{"compound": "In-Ga-Zn oxide (amorphous, 1:3:2 metal atomic ratio)", "system": "Ga atom (bonded to 4 O at 1.82 to 1.90 Å), defect-free, melt-quenched sample 7", "method": "r2SCAN with semicore states", "remark": "such values missed their lab check; a learned potential made the glass", "quadrupole coupling C_Q of ⁷¹Ga [MHz]": 18.4}
{"compound": "a-InGaZnO4 at a low density of 4.75 g/cm³", "system": "O atom (bonded to 2 Ga and 1 Zn at 1.83 to 1.99 Å) (the higher in coupling of 2 such), defect-free, melt-quenched sample 1", "method": "LAK on r2SCAN geometries", "remark": "such values missed their lab check; a learned potential made the glass", "quadrupole coupling C_Q of ¹⁷O [MHz]": 4.51}
{"compound": "amorphous HfO2 surface with an OH density of 6.7 nm⁻²", "system": "reaction [C4H9S]* + Ru(tmm)(CO)3 → [C4H9S]Ru(tmm)(CO)2* + CO (Ru(tmm)(CO)3 = tricarbonyl(trimethylenemethane)ruthenium) at a full inhibitor layer of butanethiol (bound by BuSH + OH* → C4H9S* + H2O; 3.3 per nm²), less one molecule per cell,, slab cell with a surface area of 1.19 nm²", "method": "r2SCAN+rVV10", "remark": "a spectator ligand has slipped on or left its metal; an unconfirmed saddle; one patch of a glass that a learned potential made", "Bader charge of the reacting Ru atom at the transition state [e]": 0.86}
{"compound": "indium- and lanthanum-codoped wurtzite AlN, with 4.17% and 4.17% of cation sites occupied, respectively", "system": "fully relaxed, single Al44In2La2N48 SQS", "method": "HSE", "remark": "the same calculation in r2SCAN+rVV10 missed its lab check", "electromechanical coupling kt² [%]": 6.5}